First-principles data

Sr3BaCl4Br4 (I4mm, no. 107) was studied in WC (remark: doubtful: it includes the strain energy of another functional's geometry), where its alloy formation enthalpy from the P4/nmm parent compounds SrClBr and BaClBr equals 4.806 meV atom⁻¹.